First-principles data

Q: What does GGA-PBEsol give for TiPdGe in Pnma (r2SCAN structure, axes b < a < c)?
A: The mean Fermi velocity v$_F$ is 2.12 ×10⁵ m/s.

Task: estimate the r²SCAN result for an O vacancy defect in sinoite (disilicon dinitride oxide) (total magnetic moment 0 μB for q = 0 and 1 μB for q = -1) (remark: such barriers missed their lab check, and real ones can be far lower).
Answer: classical activation energy for electron capture at charge 0, from the CC diagram 0.03 eV and ΔE$_b$ for e⁻ capture (Marcus), initial charge state 0 0.04 eV